Computed values

Cs2Sc2ZrS6 [C2/m] by HSE06 → calculated energy band gap 2.47 eV
Na6H5Cl [C2/m] by r2SCAN shifted to the HSE06 gap → refractive index n (λ → ∞) 1.64, clamped-ion dielectric permittivity ε(∞) 2.69, refractive index n (λ = 589 nm) 1.68, double refraction at long wavelengths 0.002, birefringence value (Δn) at λ = 589 nm 0.002, Vd 21
CuInZrS3 [Cmcm] by r2SCAN → stiffness coefficient c44 7.4 GPa, stiffness coefficient c55 35.5 GPa, stiffness coefficient c66 17.9 GPa
YZrZn2 [P4/mmm] by r2SCAN → shortest Zr–Zn distance 2.89 Å, shortest Y–Zn distance 3.08 Å